Simulation summary

Q: What does r2SCAN+rVV10//rev-vdW-DF2 give for the reaction AlH(CH3)2* → Al(CH3)2* + H* on Al-terminated θ-CuAl2(001) precovered with 6.8 CH3 per nm² (A = 1.46 nm²) (remark: this method puts whole depositions too far uphill; the surface itself rearranges; the layer rearranges into a higher form than its reference, and a lower one may exist)?
A: The reaction energy with each species adsorbed separately is 0.16 eV.

Q: What does transition-state theory on optB88-vdW//r2SCAN+rVV10 give for Hf(NO3)4 adsorbed on a full inhibitor layer of (dimethylamino)trimethylsilane (bound by SiMe3(NMe2) → SiC5H14N* + ½ H2; 1.9 per nm²) on clean (0001) surface of ruthenium (supercell area of 1.57 nm²) (remark: not checked against measurements; it binds more strongly between the inhibitors; the adsorbed precursor is ionized, so this holds only at about one per cell; with estimated vibrations)?
A: The log10[k_des,mol (s⁻¹)] at 150 °C is 8.3, the log10[k_des,mol (s⁻¹)] at 250 °C is 10.1 and the log10[k_des,mol (s⁻¹)] at 350 °C is 11.3.

Task: estimate the HSE06 on r2SCAN+rVV10 geometries result for vacancy-compensated Ba-doped Pca2₁ HfO2, Ba on 3.12% of cation sites and vacancies on 1.56% of O sites ((111) film, equibiaxial strain +2%, one SQS realization, cell contents Hf31BaO63) (remark: not checked against measurements).
Answer: calculated bandgap (counting any defect levels) 5.6 eV

Q: What does DD-r2SCAN give for gold in an interstitial position in α-Al2O3 in R-3c (spin magnetic moments of 0 and 1 μB in charge states +5 and +4, respectively) (remark: the same atoms are lower as another defect; one charge is never the lowest (negative U); an unsure charge correction; such values missed their lab check)?
A: The vertical transition energy for radiative electron capture, initial charge state +5 is 7.38 eV and the vertical optical ionization energy, hole to the valence band, initial charge state +5 is 2.77 eV.

Q: What does r2SCAN+rVV10//rev-vdW-DF2 give for NH3 adsorbed on the Rh(211) surface (remark: the same calculation in rev-vdW-DF2 missed its lab check; the slab's lower magnetic state isn't used)?
A: The chemisorption or physisorption energy (negative if bound) is -1.32 eV.

Q: What does optB88-vdW//rev-vdW-DF2 give for the reaction AlCl* → Al* + Cl* on Al/Sc-terminated Al3Sc(111) (remark: the same calculation in rev-vdW-DF2 missed its lab check)?
A: The activation energy from the adsorbed reactant is 0.20 eV and the apparent activation barrier, referenced to the gas-phase reactant is -1.75 eV.

Task: estimate the harmonic transition-state theory on RPBE//rev-vdW-DF2 result for Mo(NH3)(OH)* → Mo(NH3)* + OH* on the Mo/N-terminated β-Mo2N(001) surface.
Answer: log₁₀ of the forward rate constant k_f (s⁻¹) at 200 °C 6.1, log₁₀ of the forward rate constant k_f (s⁻¹) at 300 °C 7.4, log₁₀ of the forward rate constant k_f (s⁻¹) at 400 °C 8.3 and log10 of the reverse rate constant in s⁻¹ at 300 °C, per site at unit coverages 10.5

Q: What does PBE0-D3(BJ)//ωB97X-D3(BJ) give for the IrCl2 + H⁻ channel of DEA to gaseous IrHCl2 (remark: not checked against measurements)?
A: The minimum energy thermochemically required for the reaction at 0 K is 2.11 eV.

Task: estimate the r2SCAN+rVV10 result for the reaction O-H* + Si2H6 → O-SiH2(SiH3)* + H2 (first ligand exchange) on α-cristobalite SiO2(101) with a single-silanol density of 4.9 nm⁻² (simulation cell of area 1.63 nm²).
Answer: slab HOMO energy vs. vacuum before reaction -8.31 eV, vacuum-aligned lowest empty level of the slab before the surface reaction -1.60 eV, Δμ_⊥ per cell (TS minus unreacted surface, positive toward vacuum) -0.11 e Å and Hirshfeld partial charge of the reacting O at the TS -0.21 e

Task: estimate the scalar-relativistic r2SCAN result for an isolated system of one neutral copper atom and one neutral iridium atom (energetically most favorable electronic state identified).
Answer: energy gap between the two lowest electronic configurations found at 1.2 Å 0.52 eV, energy gap between the two lowest electronic configurations found at 1.3 Å 0.51 eV, energy gap between the two lowest electronic configurations found at 1.4 Å 0.39 eV, energy gap between the two lowest electronic configurations found at 1.5 Å 0.16 eV, energy gap between the two lowest electronic configurations found at 1.6 Å 0.03 eV and energy gap between the two lowest electronic configurations found at 1.8 Å 0.18 eV

Q: What does LDA on r2SCAN+rVV10 geometries give for La in place of Hf at the 180° domain wall on (010) in polar orthorhombic (Pca21) Hf0.5Zr0.5O2 (with the tetragonal pattern kept and the polar layers in register, cations ordered in planes that alternate along c, charge -1, defect at (0, 0, 0) of the non-polar parent's cell, one defect per 53 Å² of wall, wall moving with oxygen staying in its cation tetrahedron) (remark: not checked against measurements; the wall slides freely from some places; a well on the path isn't counted; uncorrected for its images' field, which can attract the wall)?
A: The overall barrier to wall passage through the defect, lower-barrier direction is 0.343 eV and the overall energy barrier for the domain wall to pass the defect, harder direction is 0.599 eV.

Q: What does r2SCAN+rVV10 give for anatase TiO2:Dy,H (1 Dy replacing Ti, 1 interstitial H, 8-formula-unit cell) (most stable of the configurations tested, unstressed, P1 space group) (remark: not checked against measurements; 4f levels left out)?
A: The fraction of O character at the top of the valence band is 0.96 and the fractional contribution of titanium to the conduction band edge is 0.97.